{"formula": "the Al adatom on Al-terminated L10 TiAl(111)", "case": "ideal cut, lowest-energy termination", "xc": "RPBE", "remark": "not checked against measurements; uses lower magnetic states in which it wasn't relaxed; this ideal face wouldn't be stable in equilibrium", "effective energy of formation at 300 °C with respect to the bulk stoichiometric crystal [eV]": -0.22}
{"formula": "InAs (F-43m) with Si on 6.25% of the In sites (1.1×10²¹ cm⁻³)", "case": "periodic array of neutral dopants, at the undoped r2SCAN+rVV10 lattice, no spin-orbit coupling", "xc": "r2SCAN meta-GGA", "remark": "not checked against measurements; the sampled k-points may miss some valleys", "Fermi energy measured from the bottom of the conduction band [eV]": 1.421}
{"formula": "the reaction BO* → B* + O* on Al-terminated Al3Ti(110)", "xc": "r²SCAN+rVV10//rev-vdW-DF2", "remark": "not checked against measurements; the surface itself rearranges", "ΔE of reaction with adsorbates at infinite separation [eV]": 0.37}
{"formula": "In-Ga-Zn oxide (amorphous, 3:1:1 metal atomic ratio)", "case": "O atom (bonded to 3 In at 2.03 to 2.11 Å), sample 3, generated by quenching, no defect introduced", "xc": "LAK on r²SCAN geometries", "remark": "such values missed their lab check; a learned potential made the glass", "¹⁷O quadrupolar coupling constant C_Q [MHz]": 4.58}
{"formula": "gaseous CrOBr2⁺", "case": "doublet, cation of: dibromooxochromium", "xc": "B2GP-PLYP-D3(BJ)//ωB97X-D3(BJ)", "electronic spin-state splitting E_quartet − E_doublet [eV]": 0.29}
{"formula": "an isolated pair of neutral Al and As atoms", "case": "lowest electronic state found, relative to the separate atoms", "xc": "scalar-relativistic LDA", "remark": "not checked against measurements", "interaction energy at a separation of 1.8 Å [eV]": -0.847, "interaction energy at a separation of 2 Å [eV]": -2.212, "interaction energy at a separation of 2.2 Å [eV]": -2.833}
{"formula": "In-Ga-Zn oxide (amorphous, 1:2:1 metal atomic ratio)", "case": "O atom (of a hydroxyl; neighbours Ga at 2.15 Å (which has 5 O), In at 2.19 Å (6 O), In at 2.27 Å (3 O); H at 0.969 Å; 0.97 Å from the defect) at interstitial H (charge -1; as a hydroxyl; nearest metals In at 2.6 Å, Ga at 2.6 Å, In at 2.6 Å, Ga at 2.9 Å and Ga at 3.3 Å)", "xc": "HSE06 on r²SCAN geometries", "remark": "such values missed their lab check; a learned potential made the glass; metals trap two of the electrons, and in HSE06 such forms are almost never as stable as charge +1; includes a lasting rearrangement of the glass", "¹⁷O quadrupolar coupling constant C_Q [MHz]": -5.75, "quadrupole asymmetry parameter η": 0.26}
{"formula": "intermediate in the aqueous cleavage of the Si-H bond of SiH(GeH3)2-H (a cluster model of SiGe) by HF", "case": "3 further explicit waters, etchant at 1 mol/L, associative path; at this point: adduct", "xc": "ωB97M-V/SMD//B3LYP-D4", "Wiberg bond index of the Si–H bond to the leaving group": 0.91, "IAO atomic charge at the Si centre [e]": 0.60, "charge of the departing H atom in the intrinsic atomic orbital basis [e]": -0.16, "WBI(Si–F, new bond)": 0.30}